crystal & symmetry & system & theory & remark & result \\
\hline
the reaction H2* → 2 H* on Al-terminated γ-TiAl(110) precovered with 10.2 CH3 per nm² & - & 1.37 nm² cell & rev-vdW-DF2 & the layer has a lower arrangement that the search missed; the surface itself rearranges; counts from the reactant's rearranged layer; may include a further rebuilding of the surface & length of the breaking H-H bond at the TS 1.05 Å; abs(ν_imag) at the TS, rigid slab 1288 cm⁻¹; net charge on the adsorbate at the saddle point (Bader partitioning) -0.65 e; zero-point vibrational energy correction to the forward reaction barrier -0.01 eV \\
gaseous ZnEt(NEtMe) & - & name: ethyl(ethylmethylamido)zinc & binary-encounter-Bethe (BEB) theory on G0W0 levels//ωB97X-D3(BJ) & this method missed its lab check & peak total electron-impact ionisation cross-section 20.5 Å² \\
polar Pca2₁ phase of Hf₀.₅Zr₀.₅O₂ with 3.12 cat.% Sc and F on 1.56% of anion sites & - & stress-free, one quasi-random Zr16Hf15ScO63F cell, single domain, axis 1 the long one and 3 along the polarization as counted from fluorite & r2SCAN+rVV10 & not checked against measurements & piezoelectric modulus d33 -2.2 pm/V; piezoelectric modulus d31 -2.4 pm/V; piezoelectric modulus d32 -2.4 pm/V; piezoelectric modulus d15 -2.7 pm/V; piezoelectric modulus d24 7.1 pm/V; clamped-film piezoelectric coefficient d33,f along c -3.75 pm/V \\
rhombohedral LaAlO$_3$ & R$\bar{3}$c & Bi dopant on an Al site, net spin 1 μB at charge +1 and 0 μB at charge 0 & r2SCAN meta-GGA & one charge is never the lowest (negative U); such energies were too low in their lab check & vertical optical emission energy, conduction band to defect, charge +1 before capture 1.11 eV; vertical photoionization energy for electron emission from charge state 0 3.36 eV; vertical PL energy, valence band hole captured by the defect at q = 0 1.03 eV; vertical photoionisation energy for hole release from charge state +1 3.28 eV \\
Ti₂AlN & P6₃/mmc, hexagonal & La_Ti defect & optB86b-vdW on r2SCAN geometries & not checked against measurements & defect formation energy of dissolved La, chemical potentials fixed by bulk La and bulk Ti 3.45 eV \\
the reaction Zr(C2H5)I3* → Zr(C2H4)I3* + H* on Al-terminated D023-ZrAl3(110) & - & - & optB88-vdW//rev-vdW-DF2 & the same calculation in rev-vdW-DF2 missed its lab check; the barrier may be too low, as DFT didn't follow the whole path & reaction barrier measured from the adsorbed reactant 0.71 eV \\
aqueous Al(OH)₂(H₂O)-AsH₂ + H₃PO₄ reaction (Al–As cleavage, AlAs cluster model) & - & 3 further explicit waters, etchant at 1 mol/L, an alternative to the lowest path found, direct path with no adduct & PBE0-D3(BJ)/SMD//B3LYP-D4 & this method missed its lab check; the metal has fewer neighbors than in many solids, so may react far more easily than its film; the metal may hold too few waters; ωB97M-V's barriers on metals are below measured ones & maximum Gibbs energy rise from the reactants or any minimum to a later transition state at 25 °C 41.2 kJ/mol \\
reaction Ni(iPr-dad)2* → Ni(iPr-dad)* + iPr-dad* on Al-terminated Ni2Al3(10-11) & - & iPr-dad: 1,4-diisopropyl-1,4-diazabutadiene & RPBE//rev-vdW-DF2 & the path may rise further; only an estimate, as no saddle converged & reaction barrier measured from the adsorbed reactant 0.54 eV; saddle-point energy with respect to the gaseous reactant 0.45 eV \\
bilayer of PtSSe (Se-Pt-S from the bottom) on PtSSe (S-Pt-Se from the bottom) in AbC AcB stacking & - & sites lettered from the bottom, anions in capitals & rev-vdW-DF2 & not checked against measurements & energy of the valence band top measured from the vacuum level above -6.138 eV; CBM vs. vacuum (top surface) -5.212 eV \\
elementary step HCHO* → CH₂* + O* on PF₃-covered Mo(110) with 3.6 preadsorbed PF₃ per nm² & - & 1.12 nm² cell & harmonic transition-state theory on r2SCAN+rVV10//rev-vdW-DF2 & the same calculation in rev-vdW-DF2 missed its lab check on clean surfaces' barriers; any barrier to entering the layer is left out & log10 of the unblocked reaction probability per gas-surface encounter at 300 °C (no blocking by the layer) 0.0 \\
(0001) face of beta-Si₃N₄ carrying 6.0 NH₂ sites and 6.0 NH sites per nm² & - & band of the bend of NH bonded to two Si (3 modes per cell) at the reacting site before the step N-H* + HfCl4 → N-HfCl3* + HCl, 1.5 nm² cell & DFT (PBEsol) & such values missed their lab check in r2SCAN+rVV10 & harmonic band position averaged over modes with intensities as weights 1188 cm⁻¹ \\
the reaction AlH(CH3)2* → AlH(CH3)* + CH3* on Al/Ni-terminated NiAl(110) precovered with 2.4 dmap per nm² & - & 1.64 nm² cell, dmap: 1-dimethylamino-2-propoxide & r2SCAN+rVV10//rev-vdW-DF2 & the same calculation in rev-vdW-DF2 missed its lab check on clean surfaces' barriers; the layer rearranges into a higher form than its reference, and a lower one may exist; an adsorbed state may be short-lived; the layer has a lower arrangement that the search missed & reaction barrier measured from the adsorbed reactant 0.85 eV \\